First-principles data

Q: What does LAK on r²SCAN geometries give for an O atom (bonded to 1 In, 1 Ga and 2 Zn; 3.78 Å from the defect) at interstitial H (charge -1; as a hydroxyl; nearest metals Ga at 2.3 Å, Zn at 2.6 Å, Ga at 2.7 Å, Ga at 3.0 Å and In at 3.6 Å) in low-density amorphous structure of InGaZnO4 at 5.24 grams per cubic centimetre (remark: such values missed their lab check; a learned potential made the glass; metals trap two of the electrons, and in HSE06 such forms are almost never as stable as charge +1)?
A: The quadrupole coupling C_Q of ¹⁷O is 2.74 MHz.